Calculations on RuO4 adsorbed on a full inhibitor layer of HCOOH (bound by HCOOH + OH* → CHO2* + H2O; 1.4 per nm²) on SiOCH, modeled as methylated amorphous SiO2 with 2.8 Si-CH3 and 1.4 OH per nm² (1.45 nm² slab cell, gas phase at 10 Pa) with transition-state theory on r2SCAN+rVV10 (remark: not checked against measurements; one patch of a glass that a learned potential made; the slab may have a lower form; with estimated vibrations) yield a lg θeq for molecular adsorption at 250 °C, with no reactions considered of -6.9.
With transition-state theory on r2SCAN+rVV10, we obtain for tetrakis(dimethylamido)hafnium adsorbed on a full inhibitor layer of benzotriazole (bound by benzotriazole → C6H5N3*; 2.0 per nm²) on clean W(110) surface (1.48 nm² slab cell, gas phase at 10 Pa) (remark: not checked against measurements; with estimated vibrations) a lg θeq for molecular adsorption at 250 °C, with no reactions considered of -5.3.
Calculations on H2 adsorbed on amorphous Si3N4 with 4.3 NH2 and 4.3 NH per nm², carrying the product of RuO4 → RuO4* (with new covalent bonds) (1.16 nm² cell, gas at 10 Pa) with transition-state theory on r2SCAN+rVV10 (remark: not checked against measurements; one patch of a glass that a learned potential made; the precursor's own reaction is doubtful; the slab has a lower form) yield a lg θeq for molecular adsorption at 250 °C, with no reactions considered of -7.7.
Calculations on dichlorobis(cyclopentadienyl)hafnium adsorbed on a full inhibitor layer of (dimethylamino)trimethylsilane (bound by SiMe3(NMe2) → SiC5H14N* + ½ H2; 1.9 per nm²) on clean Ru(0001) surface (1.57 nm² slab cell, gas phase at 10 Pa) with transition-state theory on rev-vdW-DF2//r2SCAN+rVV10 (remark: not checked against measurements; with estimated vibrations) yield a lg θeq for molecular adsorption at 250 °C, with no reactions considered of -9.9.